DFT results

formula & case & method & remark & thermodynamic threshold energy at 0 K [eV] \\
\hline
the gas-phase dissociative ionization e⁻ + PFBr → PF + Br⁺ + 2 e⁻ & - & PBE0-D3(BJ)//ωB97X-D3(BJ) & not checked against measurements & 14.69 \\
gas-phase dissociative electron attachment e⁻ + SiMe3(iBu) → SiMe2(iBu) + CH3⁻ & - & r2SCAN-D4//ωB97X-D3(BJ) & not checked against measurements & 3.71 \\
gas-phase dissociative electron attachment e⁻ + Ge(SMe)4 → Ge(SMe)3 + SMe⁻ & - & PBE0-D3(BJ)//ωB97X-D3(BJ) & not checked against measurements & 1.34 \\
the gas-phase dissociative ionization e⁻ + ZrCpH2 → ZrCpH⁺ + H + 2 e⁻ & - & CCSD(T)//ωB97X-D3(BJ) & not checked against measurements & 9.02 \\
e + MoCl(OH) → Cl + Mo(OH)+ + 2e (dissociative ionization, gas phase) & - & r2SCAN-D4//ωB97X-D3(BJ) & not checked against measurements & 11.99 \\
gas-phase dissociative electron attachment e⁻ + BH3(NCMe) → BH2(NCMe) + H⁻ & NCMe: acetonitrile & CCSD(T)//ωB97X-D3(BJ) & not checked against measurements & 2.55 \\
gas-phase dissociative electron attachment e⁻ + i-C3F7OCH3 → CH3OCFCF3 + CF3⁻ & parent molecule: heptafluoroisopropyl methyl ether & PBE0-D3(BJ)//ωB97X-D3(BJ) & not checked against measurements & 1.98 \\
dissociative ionization of gaseous GeCl2(C2H4) by electron impact to give GeCl2 + C2H4⁺ + 2 e⁻ & - & CCSD(T)//ωB97X-D3(BJ) & not checked against measurements & 10.69 \\
the gas-phase dissociative ionization e⁻ + SnHMe3 → SnMe3⁺ + H + 2 e⁻ & - & r2SCAN-D4//ωB97X-D3(BJ) & not checked against measurements & 9.52 \\
gas-phase electron-impact dissociative ionization Zr(SiCl3)Cl3 + e⁻ → Cl⁺ + Zr(SiCl3)Cl2 + 2e⁻ & - & ωB97M-V//ωB97X-D3(BJ) & not checked against measurements & 17.46 \\
dissociative electron attachment to gas-phase SnCl3(OSiH3) forming SiH3O⁻ and SnCl3 & - & B2GP-PLYP-D3(BJ)//ωB97X-D3(BJ) & not checked against measurements & 0.67 \\
gas-phase dissociative ionization e⁻ + CuCp(PF3) → CuCp⁺ + PF3 + 2 e⁻ & - & ωB97M-V//ωB97X-D3(BJ) & not checked against measurements & 9.24 \\
the gas-phase dissociative electron attachment e⁻ + TeCl(NHMe) → Te(NHMe) + Cl⁻ & - & CCSD(T)//ωB97X-D3(BJ) & not checked against measurements & -0.76 \\
e + LaBr3 → Br + LaBr2+ + 2e (dissociative ionization, gas phase) & - & r2SCAN-D4//ωB97X-D3(BJ) & not checked against measurements & 10.61 \\
e + ZrClBr → Br + ZrCl+ + 2e (dissociative ionization, gas phase) & - & r2SCAN-D4//ωB97X-D3(BJ) & not checked against measurements & 11.32 \\
H⁻ + Al(NCO)⁺ ion-pair channel of gas-phase AlH(NCO) under electron impact & - & ωB97M-V//ωB97X-D3(BJ) & not checked against measurements & 9.84 \\
gas-phase dissociative ionization e⁻ + GaH(OMe) → Ga(OMe) + H⁺ + 2 e⁻ & - & r2SCAN-D4//ωB97X-D3(BJ) & not checked against measurements & 14.80 \\
gas-phase DEA reaction FeI2 + e⁻ → FeI⁻ + I & - & r2SCAN-D4//ωB97X-D3(BJ) & not checked against measurements & 1.62 \\
the gas-phase dissociative ionization e⁻ + InMeCl2 → InCl2⁺ + CH3 + 2 e⁻ & - & r2SCAN-D4//ωB97X-D3(BJ) & not checked against measurements & 10.64 \\
gas-phase dissociative electron attachment e⁻ + AlMe(nPr) → Al(nPr) + CH3⁻ & - & CCSD(T)//ωB97X-D3(BJ) & not checked against measurements & 1.81 \\
gas-phase DEA reaction IrFCl3 + e⁻ → IrFCl2⁻ + Cl & - & ωB97M-V//ωB97X-D3(BJ) & not checked against measurements & -1.14 \\
gas-phase ion-pair formation e⁻ + LaCp3 → LaCp2⁺ + Cp⁻ + e⁻ & - & r2SCAN-D4//ωB97X-D3(BJ) & not checked against measurements & 6.99 \\
the gas-phase dissociative ionization e⁻ + nBuOH → CH3CH2CH2CHOH + H⁺ + 2 e⁻ & parent molecule: 1-butanol & B2GP-PLYP-D3(BJ)//ωB97X-D3(BJ) & this method's mean absolute error is over its lab check's limit & 17.50 \\
gas-phase dissociative electron attachment e⁻ + InMeI2 → InMeI⁻ + I & - & CCSD(T)//ωB97X-D3(BJ) & not checked against measurements & 0.50 \\
gas-phase dissociative electron attachment e⁻ + SiH(NHtBu) → SiH⁻ + NHtBu & - & B2GP-PLYP-D3(BJ)//ωB97X-D3(BJ) & not checked against measurements & 3.17 \\
the gas-phase dissociative electron attachment e⁻ + RuFCl2 → RuCl2⁻ + F & - & PBE0-D3(BJ)//ωB97X-D3(BJ) & not checked against measurements & 0.79 \\
gas-phase DEA reaction BHBr + e⁻ → BBr⁻ + H & - & r2SCAN-D4//ωB97X-D3(BJ) & not checked against measurements & 2.63 \\
gas-phase dissociative ionization e⁻ + Si(vinyl)F → Si(vinyl) + F⁺ + 2 e⁻ & - & ωB97M-V//ωB97X-D3(BJ) & not checked against measurements & 23.77 \\
the gas-phase dissociative electron attachment e⁻ + WO2Br → WO2 + Br⁻ & - & r2SCAN-D4//ωB97X-D3(BJ) & not checked against measurements & 1.03 \\
the gas-phase dissociative electron attachment e⁻ + CoOF2 → CoOF + F⁻ & - & ωB97M-V//ωB97X-D3(BJ) & not checked against measurements & -0.79 \\
gas-phase dissociative ionization e⁻ + GeMe2(SiH3) → GeMe(SiH3)⁺ + CH3 + 2 e⁻ & - & ωB97M-V//ωB97X-D3(BJ) & not checked against measurements & 9.87 \\
gas-phase dissociative ionization e⁻ + Mn(MeCp)(CO) → Mn(CO)⁺ + MeCp + 2 e⁻ & - & PBE0-D3(BJ)//ωB97X-D3(BJ) & not checked against measurements & 9.87 \\